formula & symmetry & experiment & method & remark & result \\
\hline
TiCrAs & P-62m & - & r²SCAN & - & elongation of the Wulff polyhedron 1; Wulff shape flatness 1.078; weighted surface energy of the Wulff shape 1.42 J/m^2; 5 nm particle formation energy -0.456 eV per atom; degree of sphericity of the equilibrium crystal habit 0.94 \\
tetragonal Ba₃V₂O₇ & I4/mmm & - & r²SCAN & with most of the surface rearranged & elongation of the Wulff polyhedron 1; Wulff shape flatness 1.655; percentage area of the main crystallographic form in the equilibrium habit 46 %; weighted surface energy of the Wulff shape 0.55 J/m^2; 5 nm particle formation energy -2.892 eV per atom; degree of sphericity of the equilibrium crystal habit 0.85 \\
Ni & Fm-3m & mean surface energy 1.82 J/m² & r2SCAN+rVV10 & - & elongation of the Wulff polyhedron 1; Wulff shape flatness 1; percentage area of the main crystallographic form in the equilibrium habit 57 %; weighted surface energy of the Wulff shape 2.643 J/m^2; 5 nm particle formation energy 0.218 eV per atom; degree of sphericity of the equilibrium crystal habit 0.94 \\
NbVC & P3m1 & - & r²SCAN & - & elongation of the Wulff polyhedron 1; Wulff shape flatness 1.07; percentage area of the main crystallographic form in the equilibrium habit 65 %; weighted surface energy of the Wulff shape 2.57 J/m^2; 5 nm particle formation energy -0.238 eV per atom; degree of sphericity of the equilibrium crystal habit 0.89 \\
A15 Mo₃Si & Pm3̄n & - & r²SCAN & - & elongation of the Wulff polyhedron 1; Wulff shape flatness 1; percentage area of the main crystallographic form in the equilibrium habit 46 %; weighted surface energy of the Wulff shape 2.81 J/m^2; 5 nm particle formation energy -0.016 eV per atom; degree of sphericity of the equilibrium crystal habit 0.98 \\
tetragonal Sc₅Se₄S & I4/m & - & r2SCAN+rVV10 & - & elongation of the Wulff polyhedron 1; Wulff shape flatness 1.01; percentage area of the main crystallographic form in the equilibrium habit 62 %; weighted surface energy of the Wulff shape 0.702 J/m^2; 5 nm particle formation energy -1.778 eV per atom; degree of sphericity of the equilibrium crystal habit 0.82 \\
rhombohedral KAsO₂NH & R3̄ & - & r²SCAN & - & elongation of the Wulff polyhedron 1; Wulff shape flatness 1.03; percentage area of the main crystallographic form in the equilibrium habit 50 %; weighted surface energy of the Wulff shape 0.32 J/m^2; 5 nm particle formation energy -1.034 eV per atom; degree of sphericity of the equilibrium crystal habit 0.911 \\
Gd3Rh2Tl3 & P-62m & - & r²SCAN & - & elongation of the Wulff polyhedron 1.02; Wulff shape flatness 1; percentage area of the main crystallographic form in the equilibrium habit 52 %; weighted surface energy of the Wulff shape 0.94 J/m^2; 5 nm particle formation energy -0.402 eV per atom; degree of sphericity of the equilibrium crystal habit 0.95 \\